Within LAK on r²SCAN geometries, an O atom (bonded to 1 In and 2 Ga at 1.83 to 2.19 Å) in amorphous InGaZnO4 with a low mass density of 4.75 g cm⁻³ (defect-free, melt-quenched sample 4) (remark: such values missed their lab check; a learned potential made the glass) is found to have a quadrupole coupling C_Q of ¹⁷O of -4.99 MHz.